Simulation summary

Cu2HgGeSe2Te2 (Fmm2), +0.8% biaxial strain in the (010) plane / r²SCAN / first-shell Te bond distance (max.) 2.799 Å / strain perpendicular to the (010) plane -0.583 %
Cs2Cd2SnTe4 (C2/m, No. 12), uniaxially strained by -1% along [100] / r²SCAN / first-shell Te bond distance (max.) 3.306 Å / avg. transverse strain εT 0.213 %
Sc4SbTe4 (C2/m, No. 12), uniaxially strained by -2% along [001] / r²SCAN / first-shell Te bond distance (max.) 2.964 Å / avg. transverse strain εT 0.523 %
ordered CaSe0.25Te0.75 (Cmmm, No. 65), uniaxially strained by +3% along [010] / r²SCAN / first-shell Te bond distance (max.) 3.293 Å / avg. transverse strain εT -0.417 %
AgInTe2O8 (C2/m), +1.5% biaxial strain in the (001) plane / HSE06 / first-shell Te bond distance (max.) 1.824 Å / strain perpendicular to the (001) plane -0.978 %
Pb5Se4Te (C2/m), +0.75% uniaxial strain along [001] / HSE06 / first-shell Te bond distance (max.) 3.222 Å / avg. transverse strain εT -0.242 %
SnGe5S2Te4 (Cm), -1% uniaxial strain along [100] / r²SCAN / first-shell Te bond distance (max.) 3.402 Å / avg. transverse strain εT 0.078 %
AgTlTe (Pnma, No. 62), -0.8% (001) biaxial strain / HSE06 / first-shell Te bond distance (max.) 3.101 Å / strain perpendicular to the (001) plane 1.122 %